Simulation summary

## ordered InSe₀.₅S₀.₅ [R3m, No. 160], nanosheet, 1 layer
LDA results
remark: doubtful: it includes the strain energy of another functional's geometry
ΔHf: -0.49 eV/atom

## PtNiS₂ [R3m, No. 160]
LDA results
atomic volume: 15.2 Å³ per atom

## Ba₂HfTaO₆ [P4/mmm, No. 123], N replacing O (next to 2 Ta), 8.33% N
GGA-PBE results
a-axis lattice constant: 4.164 Å
c: 8.294 Å
average bond length at the dopant site (2 nearest neighbors): 2.007 Å
relative change in volume per atom: 0.159 %

## HfTiGe2Si2 [F222], neutral C interstitial, 36-atom cell, from the pure elements
rev-vdW-DF2 results
remark: doubtful: it includes the strain energy of another functional's geometry
formation energy: 1.52 eV

## Hf₃VN₄ [C2/m, No. 12]
GGA-PBE results
mean density of states in a window of roughly ±0.4 eV centred on EF: 0.445 states/eV per atom

## PtNiGe₂ [Pmn2₁, No. 31], (1 0 0) slab, 5.5 Å film
optB88-vdW results
remark: doubtful: it includes the strain energy of another functional's geometry
surface energy σ: 1.38 J m-2

## bcc V, (1 1 0) slab, 6.3 Å film
GGA-PBE results
mean density of states in a window of roughly ±0.2 eV centred on EF: 1.572 states/eV per atom

## SnBiSbS₄ [R3m, No. 160], nanosheet, 2 layers
LDA results
cleavage energy: 0.21 J m-2